When Sn_As in tetragonal LaAsO4 (#88) (1 of 4 replaced) is calculated with DFT-r2SCAN, the energy of substitution is 2.34 eV. When the (001) face of alpha-YC2 (12.3 Å thick film) is calculated with r2SCAN+rVV10, the electronic density of states near the Fermi level (within about 0.2 eV) is 0.272 states/eV per atom. When In_Mg in half-Heusler MgNiSb (1 of 8 replaced) is calculated with rSCAN (remark: doubtful: it includes the strain energy of another functional's geometry), the energy of substitution is 0.58 eV. We ran DFT-HSE06 on a (10-10) thin film of GaF3 (thickness ~7 Å, H replacing the outermost F atoms) and found that its theoretical lowest direct bandgap is 7.105 eV. When Cd_Mg in tetragonal MgLaCuGa2 (#119) (1 of 5 replaced) is calculated with DFT-PBEsol, the energy of substitution is -0.09 eV. We ran DFT-HSE06 on the (010) face of monoclinic KCaBrI2 (#11) (4.6 Å thick film) and found that its electron affinity χ is 2.11 eV. We ran DFT-PBEsol on tetragonal Zr2Ge (#140) and found that its electronic density of states near the Fermi level (within about 0.2 eV) is 0.544 states/eV per atom, its modulus of rigidity (Hill average) is 89.96 GPa, its Hill-averaged Young's modulus is 219.5 GPa, its C11 is 228.7 GPa, its C12 is 74.83 GPa and its C13 is 80.58 GPa. We ran DFT-r2SCAN on orthorhombic Ni2AuZn (#59) and found that its cell length a is 4.266 Å, its b is 5.400 Å, its c-axis lattice parameter is 4.453 Å, its ρ_calc is 12.29 g/cm^3, its mean nearest-neighbour (NN) spacing is 2.520 Å and its minimum atomic pair distance r_min is 2.495 Å. We ran DFT-PBEsol on the (100) face of monoclinic Co2Ni3Al2 (#12) (7.5 Å thick film) and found that its vacuum work function is 4.32 eV. We ran DFT-PBEsol on Ir_Au in A15 Ta3Au (1 of 8 replaced) and found that its energy of substitution is -1.62 eV. We ran PET-OMAD-S (machine-learned potential) on Sr_Ba (next to 6 Au and 12 Pt) in orthorhombic Ba2Pt5Au5 (#47) (1 of 4 replaced) and found that its energy of substitution is -0.15 eV. We ran DFT-HSE06 on the (110) face of tetragonal ordered GaAs0.5Sb0.5 (#122) (8.4 Å thick film) and found that its electron affinity χ is 3.69 eV.